Computed values

| compound | symmetry | system | method | remark | result |
|---|---|---|---|---|---|
| amorphous SiC:H with a hydrogen content of 42 at.% (simulation cell Si40C44H60) | - | reaction Si-Si + NH3 → Si-NH2 + H-Si of one molecule with one Si-Si bond, at a representative 2.21 Å Si–Si bond, attacked Si coordinated by 1 H, 2 C and 1 Si, leaving Si by 3 C and 1 Si at 88°, 100° and 115° to the bond | r²SCAN+rVV10 | the glass is a bond-switching model; other bonds change too; the attacked bond doesn't fully break | ZPE correction to the TS energy (relative to the gas-phase molecule and the empty glass) -0.03 eV; ΔE_ZPE for the reaction (starting from the free gas and the empty glass) 0.05 eV |
| p(2×1)-O/Mo(110) (0.5 ML, threefold hollow) | - | C atom (in C4H9S; bonded to 2 H, C and S) of reacted BuSH (split into C4H9S (on Mo) and H (on Mo)), at a coverage of 0.89/nm² | r²SCAN+rVV10 | other products may be lower | C-H bond distance 1.09 Å; C–C bond length 1.52 Å; C-S bond distance 1.85 Å; vertical distance above the highest heavy atom of the adsorbate-free surface 2.4 Å |
| amorphous HfO2 with 6.7 OH per nm² | - | reaction Hf(NEtMe)4 → HfC12H32N4(H)* (in which the surface's O-H bond parts, with what it took from the surface in brackets; Hf(NEtMe)4 = tetrakis(ethylmethylamido)hafnium) at a full inhibitor layer of (dimethylamino)trimethylsilane (bound by SiMe3(NMe2) + H* → SiC3H9* + C2H7N; 2.5 per nm²), less one molecule per cell,, 1.19 nm² cell, gas at 10 Pa | transition-state theory on rev-vdW-DF2//r²SCAN+rVV10 | not checked against measurements; crowded by its periodic images; one patch of a glass that a learned potential made; with estimated vibrations | decadic logarithm of the rate coefficient in s⁻¹ for reaction out of the adsorbed state at 250 °C 3.0 |
| the aqueous oxidation of the Si-Si bond of SiF3-SiH3 (a cluster model of silicon) by HO2⁻ | - | 3 further explicit waters, etchant at 1 mol/L, multistep oxidation | PBE0-D3(BJ)/SMD//B3LYP-D4 | this method missed its lab check; no saddle was found, so a constrained structure stands in for it | first transition-state free energy referenced to the reactants at infinite separation (silicon–oxygen bond formation, 25 °C) 29.2 kJ/mol |
| free-standing 1T-ZrSe2 monolayer with Zr at the Se site | - | - | rev-vdW-DF2 | a carrier spreads over the cell; the same atoms are lower as another defect; such values missed their lab check | (+2/+1) defect level above the top of the valence band 0.06 eV; (+2/+1) defect level below the bottom of the conduction band 0.40 eV; position of the +2/+1 defect transition level relative to E_vac -5.71 eV |
| gas-phase dissociative ionization e⁻ + [LiH]2 → LiH⁺ (as loosely held pieces) + LiH + 2 e⁻ | - | - | PBE0-D3(BJ)//ωB97X-D3(BJ) | not checked against measurements | minimum energy thermochemically required for the reaction at 0 K 9.62 eV |
| gaseous Si2HCl5 | - | name: pentachlorodisilane | r²SCAN-D4//ωB97X-D3(BJ) | this method's mean absolute error is over its lab check's limit | VIE 9.98 eV; EA_adiab 1.23 eV |
| amorphous In-Ga-Zn oxide (In:Ga:Zn = 2:1:3) | - | O atom (bonded to 1 In, 1 Ga and 1 Zn; 3.61 Å from the defect) at interstitial H (charge +1; as a hydroxyl; nearest metals Zn at 2.3 Å, In at 2.3 Å, Zn at 2.4 Å, Ga at 2.7 Å and Zn at 3.0 Å) | r²SCAN | such values missed their lab check; a learned potential made the glass | ¹⁷O quadrupolar coupling constant C_Q 4.25 MHz; asymmetry parameter η of the electric field gradient tensor 0.56 |
| Cu2O | Pn-3m | H interstitial complexed with an O-site vacancy (H_i–V_O), charge +1, D2d but nearly Td symmetry, atom: the defect's H, with 4 Cu as neighbours | r²SCAN | the H fills the vacancy | highest single-atom vibrational wavenumber with all other atoms frozen 1311 1/cm; ν̃_E (intermediate-stiffness axis, all other atoms fixed) 1308 1/cm; Einstein wavenumber along the softest principal axis (all other atoms fixed) 1230 1/cm |
| the reaction Al(CH3)2* + TaBr5* → Al(CH3)2Br* + TaBr4* on Al-terminated Al3Ta(110) | - | - | rev-vdW-DF2 | - | length of the breaking Ta-Br bond in the transition state 3.09 Å; forming Al-Br bond distance at the TS 3.04 Å; modulus of the imaginary harmonic frequency of the transition structure on a rigid slab 21 1/cm; net adsorbate charge at the transition state from Bader analysis -1.97 e; zero-point energy contribution to the forward activation barrier 0.00 eV |
| In2O3 with an amorphous structure | - | In atom (bonded to 5 O at 2.08 to 2.23 Å) (the lower in coupling of 2 such), quenched structure 4, no defects | r²SCAN | such values missed their lab check, which had only other elements; a learned potential made the glass; the sign means little, as η is near 1 | QCC C_Q for In-115 -92 MHz; asymmetry parameter η of the electric field gradient tensor 0.93 |
| antipolar orthorhombic (Pbca) Hf0.5Zr0.5O2 with Sc on 6.25% of cation sites, compensating vacancies on 1.56% and uncompensated vacancies on 1.56% of O sites | - | 0 GPa, Hf15Zr15Sc2O62 quasirandom supercell, single configuration | r²SCAN+rVV10 | not checked against measurements | E − E_Pca2_1 -14.9 meV per formula unit |
| α-quartz SiO2(0001) with 9.7 geminal silanols per nm² | - | etch step (*O)2SiF2 + H2S(g) → (*O)SiF2(SH) + *OH (H2S breaking the Si-O back bond), 1.44 nm² cell | r²SCAN+rVV10 | - | change in outward dipole moment per cell from the initial surface to the adsorbed products -0.08 e Å |
| the reaction AlH(CH3)2* → Al(CH3)2* + H* on Al/Ni-terminated NiAl(110) | - | - | RPBE//rev-vdW-DF2 | this method puts whole depositions too far uphill | reaction energy at infinite separation of the adsorbed species -0.11 eV |
| GaN | P63mc | hexagonal wurtzite, uniaxial [0001] tension superimposed on a constant hydrostatic tensile preload of 2 GPa, other stresses relaxed, stress and strain zeroed after preloading | r²SCAN | - | enthalpy change ΔH at a tensile strain of 1% 1.2 meV per atom; enthalpy change ΔH at a tensile strain of 2.5% 7.9 meV per atom; enthalpy change ΔH at a tensile strain of 5% 30.7 meV per atom; enthalpy change ΔH at a tensile strain of 7.5% 67.1 meV per atom; enthalpy change ΔH at a tensile strain of 10% 114.3 meV per atom; enthalpy change ΔH at a tensile strain of 12.5% 168.5 meV per atom |
| H/Si(001)-(2×1), H-covered everywhere but the reaction site | - | reaction Ge2H6(g) → GeH3* + GeH3* (dissociative adsorption; GeH3 goes to the Si atom and GeH3 to the P atom) at the two atoms of one dimer (bare Si and bare P), surface supercell of 2.36 nm² | HSE06-D3(BJ)//r²SCAN+rVV10 | not checked against measurements; its electronic state is in doubt | E_rxn (product vs. separated reactants) -1.08 eV |
| the aqueous conversion of [BiF(OH)(H2O)3]⁺ (distorted square pyramidal, singlet) to [BiF(OH)(H2O)4]⁺ (pentagonal pyramidal, singlet) | - | balanced by liquid water | LC-ωPBE-D3(BJ)/SMD//B3LYP-D4 with no outer waters | not checked against measurements | standard Gibbs energy change at 25 °C 8.9 kJ/mol |
| the gas-phase reaction AsEt2 → AsEt + Et | - | - | r²SCAN-D4//PBE0-D3(BJ) | - | bond dissociation enthalpy (BDE) at 298 K 222.7 kJ/mol |
| gas-phase dissociative electron attachment e⁻ + GaMe(CF3) → Ga(CF3) + CH3⁻ | - | - | ωB97M-V//ωB97X-D3(BJ) | not checked against measurements | minimum energy thermochemically required for the reaction at 0 K 1.22 eV |
| amorphous InGaZnO4 (cooled at 3 K/ps) | - | O atom (bonded to 1 In and 2 Ga; 3.81 Å from the defect) at interstitial H (charge -1; as a hydroxyl; nearest metals Ga at 2.3 Å, Ga at 2.5 Å, In at 2.7 Å, In at 2.9 Å and Ga at 2.9 Å) | r²SCAN | such values missed their lab check; a learned potential made the glass; it may ionize in a larger cell; metals trap two of the electrons, and in HSE06 such forms are almost never as stable as charge +1; includes a lasting rearrangement of the glass | ¹⁷O quadrupolar coupling constant C_Q 5.79 MHz; asymmetry parameter η of the electric field gradient tensor 0.17 |
| anatase-phase TiO2 with 2 La substituted for Ti and 1 O atom removed in a cell of 8 formula units | - | lowest-energy configuration found, zero stress | HSE06 on r²SCAN+rVV10 geometries | the same calculation in r2SCAN+rVV10 missed its lab check; the rutile cell is probably only metastable; the rutile cell is partly reconstructed; the anatase cell is probably only metastable; the anatase cell is partly reconstructed; these methods wrongly put other TiO2 phases below rutile | E − E_rutile -161.5 meV per formula unit |
| CuAu-I GaAlAs2 | - | Si on the Ga site (Si_Ga), alloy with ordered site occupancies | r²SCAN | - | Bader charge of the Si atom in charge state +1 1.22 e |
| a single Mo adatom on Ir(110) | - | - | GGA-PBEsol | - | nearest-neighbor Ir distance at the lowest-energy site 2.49 Å; h_ad at the global-minimum site (zero at the clean surface's outermost atom) 1.24 Å; Bader charge in the most favourable adsorption site 0.79 e; adatom local spin magnetic moment, magnitude, by Hirshfeld analysis at the energetically most favorable site 0.00 μB |
| sapphire (Al2O3) | - | Au on the Al site (Au_Al), charge -2, atom: O with 3 Al at 1.78 to 1.86 Å, 1 Au at 2.09 Å and 1 O at 2.30 Å, 2.1 Å from the defect | r²SCAN | - | ground-state Bader charge of O -1.54 e; change in O Bader charge relative to the perfect crystal 0.13 e |
| O vacancy near the a-HfO2/monolayer-WS2 interface | - | 3.2 Å into the amorphous HfO2 from interface 1, total charge +1, reaction: H in the O vacancy → the vacancy + H on a nearby anion | HISS | one path at one site in one model; not checked against measurements | forward barrier height 2.64 eV |
| lanthanum–titanium co-doped tetragonal HfO2 (P42/nmc), on 12.5% and 6.25% of cation sites respectively, with 3.12% of O sites vacant as compensation | - | 0 GPa, Hf26La4Ti2O62 quasirandom supercell, single configuration | HSE | the same calculation in r2SCAN+rVV10 missed its lab check; the tetragonal cell is distorted, and is tetragonal only on average | average clamped static dielectric constant 25.0; ε_min^S (static, smallest principal value) 22.6; intermediate principal clamped static permittivity ε^S 25.9; highest principal static relative permittivity at constant strain 26.4 |
| pristine TiN(100) | - | reaction Et2S → C4H9S* + H* (by C-H scission, on the surface's metal atoms; Et2S = diethyl sulfide), supercell area of 1.16 nm² | RPBE//r²SCAN+rVV10 | r2SCAN+rVV10 missed its lab check on barriers | barrier height measured from the adsorbed state 1.91 eV; E_TS − E(separated reactants) 1.97 eV |
| oxygen vacancy (V_O) in amorphous gallium zinc oxide with Ga:Zn = 1:1 | - | structure 2, 162 atoms per cell | r²SCAN + transition-state theory | a learned potential made the glass; not checked against measurements; corrected for the glass's own relaxation | activation energy of the defect's diffusivity at charge +2, 100 to 400 °C 1.64 eV; log D_0 (base 10, D_0 in cm²/s) from the Arrhenius relation D = D_0 exp(-E_a/kT), q = +2, 100 to 400 °C -2.3 |
| MoF3 adsorbed on Si-terminated Mo3Si(110) | - | - | detailed balance with unit sticking on RPBE//rev-vdW-DF2 | the same calculation in rev-vdW-DF2 missed its lab check on binding energies | common logarithm of the desorption rate coefficient k_des in s⁻¹ at 200 °C -8.7; common logarithm of the desorption rate coefficient k_des in s⁻¹ at 300 °C -4.1; common logarithm of the desorption rate coefficient k_des in s⁻¹ at 400 °C -0.8 |
| In-doped wurtzite AlN with In on 33.3% of cation sites | - | (0001)-oriented film at -1% biaxial strain, single Al32In16N48 special quasirandom structure | LDA | not checked against measurements | static dielectric constant perpendicular to c at fixed strain 9.22; ε_∥(0) for E ∥ c at fixed strain 10.54 |
| Zr-doped polar orthorhombic (Pca2_1) HfO2 with Zr on 50% of cation sites, the dopants filling adjacent cation planes normal to the polar phase's c axis in turn | - | unstrained Hf16Zr16O64 supercell | LDA | not checked against measurements | bulk modulus (Voigt–Reuss–Hill average) 232 GPa; Hill average of the shear modulus, μ_H 115 GPa |
| anatase TiO2 with 1 Be for Ti and 2 Ta for Ti in 16 formula units | - | lowest arrangement found, stress-free, space group P1, the ideal anatase cell's axes a ≤ b | GGA-PBEsol | not checked against measurements; the cell is polar, so this may be a frozen ferroelectric's response; includes local shifts around the defects | polarization P from ionic displacements and formal charges 6.0 μC/cm2 |